hybrid DFT (HSE06) gives a (100)-oriented ordered AlAs$_{0.2}$Sb$_{0.8}$ surface (Imm2) (8.6 Å thick film) an average nearest-neighbor distance of 2.571 Å, a height difference between the highest and lowest nuclei in the film of 7.102 Å and a minimum interatomic distance of 2.427 Å.
hybrid DFT (HSE06) gives a (010)-oriented BaNOY surface (Pca2$_{1}$) (8.4 Å thick film) an average nearest-neighbor distance of 2.294 Å, a height difference between the highest and lowest nuclei in the film of 6.126 Å and a minimum interatomic distance of 2.193 Å.
DFT (r2SCAN) gives a (11$\bar{2}$0)-oriented CeN$_{2}$Sr surface (R$\bar{3}$m) (10.8 Å thick film) an average nearest-neighbor distance of 2.322 Å, a height difference between the highest and lowest nuclei in the film of 9.179 Å and a minimum interatomic distance of 2.209 Å.
hybrid DFT (HSE06) gives a (11$\bar{2}$0)-oriented ε-indium sulphide surface (6.6 Å thick film) an average nearest-neighbor distance of 2.491 Å, a height difference between the highest and lowest nuclei in the film of 5.727 Å and a minimum interatomic distance of 2.439 Å.
hybrid DFT (HSE06) gives a (111)-oriented vacancy-ordered double perovskite rubidium hexachlorohafnate surface (Fm$\bar{3}$m) (17.5 Å thick film) an average nearest-neighbor distance of 2.702 Å, a height difference between the highest and lowest nuclei in the film of 14.77 Å and a minimum interatomic distance of 2.439 Å.
DFT (r2SCAN) predicts that a (11$\bar{2}$0)-oriented Co$_{4}$FeNi surface (P3m1) (6.1 Å thick film) (remark: doubtful: the cells may differ in a second way, such as a distortion that only some of them made, so their differences needn't come from the stated change) has an average nearest-neighbor distance of 2.379 Å and a height difference between the highest and lowest nuclei in the film of 5.231 Å.
DFT (r2SCAN) gives a (010)-oriented CuNiZr$_{2}$ surface (P2$_{1}$/m) (8.3 Å thick film) an average nearest-neighbor distance of 2.556 Å, a height difference between the highest and lowest nuclei in the film of 6.350 Å and a minimum interatomic distance of 2.515 Å.
DFT (r2SCAN) gives a (001)-oriented Sc$_{2}$Y$_{3}$ surface (C2/c) (8.3 Å thick film) an average nearest-neighbor distance of 3.197 Å, a height difference between the highest and lowest nuclei in the film of 7.082 Å and a minimum interatomic distance of 3.033 Å.
hybrid DFT (HSE06) gives the (10-11) surface of RaCa2As2 (P-3m1) (11.2 Å film) an average nearest-neighbor distance of 3.046 Å, a height difference between the highest and lowest nuclei in the film of 9.444 Å and a minimum interatomic distance of 2.907 Å.
DFT (r2SCAN) gives a (100)-oriented Ba$_{2}$InMg$_{6}$ surface (C2/m) (15.9 Å thick film) an average nearest-neighbor distance of 3.106 Å, a height difference between the highest and lowest nuclei in the film of 14.30 Å and a minimum interatomic distance of 2.869 Å.
rVV10 gives an atomically thin sheet of S$_{3}$Se$_{5}$Sn$_{2}$V$_{2}$ (Cm) (2-layer) an average nearest-neighbor distance of 2.536 Å, a vertical height h between the lowest and highest atoms of 9.482 Å and a mean interlayer d-spacing of 5.991 Å.
DFT (r2SCAN) gives a (100)-oriented CuGaNSr surface (P4/nmm) (3.7 Å thick film) an average nearest-neighbor distance of 2.074 Å, a height difference between the highest and lowest nuclei in the film of 2.091 Å and a minimum interatomic distance of 1.797 Å.
DFT (r2SCAN) gives a (11$\bar{2}$0)-oriented ordered W$_{0.75}$Mo$_{0.25}$C surface (P$\bar{6}$m2) (5.8 Å thick film) an average nearest-neighbor distance of 2.089 Å, a height difference between the highest and lowest nuclei in the film of 4.154 Å and a minimum interatomic distance of 2.026 Å.
DFT (PBEsol) predicts that a film, in (100) orientation, of strontium tellurate (≈8 Å thick, O → S substitution at the outermost O sites) has an average nearest-neighbor distance of 2.108 Å, a vertical height h between the lowest and highest atoms of 8.960 Å and a distance from a substituted site to the nearest host atom in the film of 2.401 Å.
DFT (r2SCAN) gives a (100)-oriented Ag$_{8}$Au$_{3}$ surface (C2/m) (13.1 Å thick film) an average nearest-neighbor distance of 2.850 Å, a height difference between the highest and lowest nuclei in the film of 12.63 Å and a minimum interatomic distance of 2.766 Å.
DFT (r2SCAN) gives a (100)-oriented Fe$_{2}$NiW surface (I$\bar{4}$m2) (5.4 Å thick film) an average nearest-neighbor distance of 2.492 Å, a height difference between the highest and lowest nuclei in the film of 3.837 Å and a minimum interatomic distance of 2.428 Å.
DFT (r2SCAN) gives the (100) surface of Ba2PtPd (P21/m) (5.7 Å film) an average nearest-neighbor distance of 2.865 Å, a height difference between the highest and lowest nuclei in the film of 4.221 Å and a minimum interatomic distance of 2.756 Å.
hybrid DFT (HSE06) predicts that a (10$\bar{1}$0)-oriented Pb$_{2}$S$_{2}$SnTe surface (P$\bar{3}$m1) (7.4 Å thick film) has an average nearest-neighbor distance of 2.738 Å, a height difference between the highest and lowest nuclei in the film of 5.994 Å and a minimum interatomic distance of 2.617 Å.
DFT (PBEsol) gives a (100) film of CaMg2Cu4 (about 8 Å thick (on the ordered crystal's own axes), with Ni for the outermost Cu) an average nearest-neighbor distance of 2.512 Å, a vertical height h between the lowest and highest atoms of 6.785 Å and a distance from a substituted site to the nearest host atom in the film of 2.357 Å.
DFT (r2SCAN) predicts that the (001) surface of AuBiTe (P213) (6.9 Å film) has an average nearest-neighbor distance of 2.817 Å, a height difference between the highest and lowest nuclei in the film of 5.585 Å and a minimum interatomic distance of 2.794 Å.
hybrid DFT (HSE06) predicts that the (010) surface of In3Ga2P4Sb (Cm) (8.2 Å film) has an average nearest-neighbor distance of 2.448 Å, a height difference between the highest and lowest nuclei in the film of 7.199 Å and a minimum interatomic distance of 2.318 Å.
DFT (PBEsol) predicts that a (110)-oriented GaNiO$_{3}$ surface (R$\bar{3}$) (8.0 Å thick film) has an average nearest-neighbor distance of 1.831 Å, a height difference between the highest and lowest nuclei in the film of 7.970 Å and a minimum interatomic distance of 1.762 Å.
DFT (r2SCAN) predicts that a (110)-oriented Cr$_{3}$Pd$_{2}$ surface (I4/mmm) (3.9 Å thick film) has an average nearest-neighbor distance of 2.300 Å, a height difference between the highest and lowest nuclei in the film of 2.010 Å and a minimum interatomic distance of 2.183 Å.
DFT (r2SCAN) predicts that a (010)-oriented PdPt$_{4}$Zr surface (Cmcm) (11.9 Å thick film) has an average nearest-neighbor distance of 2.763 Å, a height difference between the highest and lowest nuclei in the film of 9.984 Å and a minimum interatomic distance of 2.724 Å.
r²SCAN+D3(BJ) gives an atomically thin sheet of Bi$_{5}$S$_{4}$SbTe$_{5}$ (Cm) (1 layer thick) an average nearest-neighbor distance of 2.852 Å, a vertical height h between the lowest and highest atoms of 7.784 Å, a cell parameter a of 4.193 Å and a lattice parameter b of 21.76 Å.
DFT (r2SCAN) predicts that the (001) surface of Hf2TiC2 (C2/m) (11.7 Å film) has an average nearest-neighbor distance of 2.114 Å, a height difference between the highest and lowest nuclei in the film of 10.40 Å and a minimum interatomic distance of 1.931 Å.
hybrid DFT (HSE06) gives a (11$\bar{2}$0)-oriented tricalcium dinitride surface (P$\bar{3}$m1) (9.6 Å thick film) an average nearest-neighbor distance of 2.314 Å, a height difference between the highest and lowest nuclei in the film of 8.109 Å and a minimum interatomic distance of 2.254 Å.
DFT (r2SCAN) gives a (001)-oriented Sc$_{3}$Se surface (Cmcm) (12.7 Å thick film) an average nearest-neighbor distance of 2.765 Å, a height difference between the highest and lowest nuclei in the film of 11.77 Å and a minimum interatomic distance of 2.725 Å.
DFT (r2SCAN) predicts that a (110)-oriented InPt$_{2}$Sc surface (P4/mmm) (7.3 Å thick film) has an average nearest-neighbor distance of 2.767 Å, a height difference between the highest and lowest nuclei in the film of 5.335 Å and a minimum interatomic distance of 2.718 Å.
hybrid DFT (HSE06) gives a (010)-oriented K$_{2}$O$_{5}$S$_{2}$ surface (P2$_{1}$/m) (6.1 Å thick film) an average nearest-neighbor distance of 1.733 Å, a height difference between the highest and lowest nuclei in the film of 5.282 Å and a minimum interatomic distance of 1.455 Å.
DFT (r2SCAN) predicts that the (110) surface of B2 ZrCo (Pm-3m) (13.3 Å film) (remark: not the ground state) has an average nearest-neighbor distance of 2.696 Å, a height difference between the highest and lowest nuclei in the film of 11.44 Å and a minimum interatomic distance of 2.563 Å.
hybrid DFT (HSE06) predicts that a (11$\bar{2}$0)-oriented HgS$_{2}$SeZn$_{2}$ surface (P3m1) (6.0 Å thick film) has an average nearest-neighbor distance of 2.347 Å, a height difference between the highest and lowest nuclei in the film of 4.499 Å and a minimum interatomic distance of 2.272 Å.